DFT results

Compound	Symmetry	Method	Heat of formation [eV atom⁻¹]
FeAlSb	Ima2	r²SCAN+rVV10	-0.04
Cu$_{2}$GaGe	R$\bar{3}$m, rhombohedral	r²SCAN	0.03
thoreaulite (SnTa$_{2}$O$_{6}$)	-	r²SCAN	-2.75
SnGe$_{5}$Si	P$\bar{1}$, triclinic	r²SCAN	0.03